First-principles data

At the r2SCAN+rVV10 level, PdPbBr6 in P42/m shows a magnetic moment per atom of 0.00 μB/atom. At the r2SCAN+rVV10 level, sodium yttrium bromide (Na3YBr6) in R-3 shows a magnetic moment per atom of 0.00 μB/atom. At the r2SCAN+rVV10 level, arsenic trioxide (As2O3) in C2 shows a magnetic moment per atom of 0.00 μB/atom. According to r2SCAN meta-GGA, LaBC5 in Amm2 has a magnetic moment per atom of 0.00 μB/atom.